{"formula": "ZrTaNb4N6", "sg": "P3m1", "case": "-0.75% biaxial strain in the (0001) plane", "xc": "PBEsol", "DOS within ~0.4 eV of EF [states/eV per atom]": 0.240, "E(ε) − E(0) [meV atom⁻¹]": 2.912, "mean in-plane normal stress in the tension-positive convention [GPa]": -5.622}
{"formula": "CoPt₂NiSi₄", "sg": "Pm", "xc": "PBEsol", "average of the 10 shortest interatomic distances from the Co site [Å]": 2.536}
{"formula": "PbCaZr₂O₆", "sg": "P4/mmm", "xc": "PBEsol", "remark": "doubtful", "directionally averaged hole effective mass (harmonic mean) [m_e]": 1.775}
{"formula": "Cs2Pb2Br3I3", "sg": "Pmm2", "xc": "PET-MAD-S 1.6 (machine-learned potential)", "volume [A^3/atom]": 46.5}
{"formula": "ZrTiI8", "sg": "C2", "case": "-1% biaxial strain in the (100) plane", "xc": "SevenNet-l3i5+D3(BJ) (machine-learned potential)", "volume [A^3/atom]": 37.0}
{"formula": "RuIr₃O₈", "sg": "R-3", "case": "-2.4% (0001) biaxial strain, out-of-plane dimension fixed", "xc": "AM05", "E(ε) − E(0) [meV atom⁻¹]": 29.05, "mean in-plane normal stress in the tension-positive convention [GPa]": -20.96}
{"formula": "SrGa₂As₂", "sg": "P2₁/c", "case": "(001) biaxial strain, ε = -3%", "xc": "revPBE+D3(BJ)", "electron band mass [m_e]": 0.29}
{"formula": "MgZn₅O₆", "sg": "R3", "xc": "vdW-DF-cx", "calculated energy gap [eV]": 1.22}